## monoclinic HfSn5Se12 in C2, monoclinic
DFT (LDA) results
remark: doubtful: it includes the strain energy of another functional's geometry
ΔEf: -0.33 eV per atom

## rhombohedral CsGeH3 in R3m, rhombohedral
DFT-PBEsol results
ΔEf: -0.18 eV per atom

## orthorhombic ZrNb2C2 in Immm, orthorhombic
r²SCAN+SOC results
ΔEf: -0.79 eV per atom

## orthorhombic Ag2HgPbSe2Te2 in Fmm2, orthorhombic
hybrid DFT (HSE06) results
remark: doubtful: it includes the strain energy of another functional's geometry
ΔEf: -0.20 eV per atom

## monoclinic YSc5Se3S3 in Cm, monoclinic
DFT-PBEsol results
ΔEf: -1.89 eV per atom

## monoclinic V4Cr3Fe in C2, monoclinic
DFT (LDA) results
remark: doubtful: it includes the strain energy of another functional's geometry
ΔEf: -0.13 eV per atom

## rhombohedral sodium indate in R-3m, rhombohedral
DFT (LDA) results
remark: doubtful: it includes the strain energy of another functional's geometry
ΔEf: -1.92 eV per atom

## HgZnSn2P4 in I-4
mBEEF results
remark: doubtful: it includes the strain energy of another functional's geometry
ΔEf: -0.09 eV per atom

## KBa2BiO5 in Immm
r²SCAN+D3(BJ) results
remark: doubtful: it includes the strain energy of another functional's geometry
ΔEf: -2.10 eV per atom

## La2PtCuC in P4/mmm
hybrid DFT (HSE06) results
ΔEf: -0.42 eV per atom

## orthorhombic Nb2AuB2 in Cmmm, orthorhombic
DFT (LDA) results
remark: doubtful: it includes the strain energy of another functional's geometry
ΔEf: -0.59 eV per atom

## tetragonal AgIr7 in P4/mmm, tetragonal
OFR2 results
ΔEf: 0.10 eV per atom

## tetragonal CdZn2Ga in P4/mmm, tetragonal
DFT (r2SCAN) results
ΔEf: 0.12 eV per atom

## orthorhombic BeB2C2 in Pnnm, orthorhombic
DFT (LDA) results
remark: doubtful: it includes the strain energy of another functional's geometry
ΔEf: 0.03 eV per atom

## CsYO2 in P63/mmc
DFT (r2SCAN) results
ΔEf: -2.94 eV per atom

## MgPt6Ga in P4/mmm
DFT (LDA) results
ΔEf: -0.53 eV per atom

## tetragonal NbRhCu in I4mm, tetragonal
DFT (r2SCAN) results
ΔEf: -0.25 eV per atom

## SrNbO3 in I4/mcm
AM05 results
remark: doubtful: it includes the strain energy of another functional's geometry
ΔEf: -3.05 eV per atom

## trigonal Cu3Te2 in P-3m1, trigonal
r²SCAN+D4 results
ΔEf: 0.01 eV per atom

## Pb3CdSe2Te2 in R-3m
hybrid DFT (HSE06) results
ΔEf: -0.51 eV per atom

## Cu2Si in P4/nmm
DFT-PBEsol results
ΔEf: -0.02 eV per atom

## monoclinic TlBr2I in C2/m, monoclinic
r²SCAN+rVV10 results
ΔEf: -0.77 eV per atom

## KSe8 in I-4m2
rev-vdW-DF2 results
remark: doubtful: it relaxed to a cell whose proportions differ from the given one's by over 8%
ΔEf: -0.07 eV per atom

## rhombohedral Hg5Se2Te3 in R3m, rhombohedral
DFT (LDA) results
ΔEf: -0.15 eV per atom